We ran r2SCAN meta-GGA on Ba3Ca2Si2N6 [C2/c] and found that its net magnetic moment is 0.00 μB per atom. When Ca2Sn3O8 [C2/m] is calculated with r2SCAN meta-GGA, the depth of the self-trapped hole's level is 1.94 eV and the hole self-trapping energy is 0.838 eV.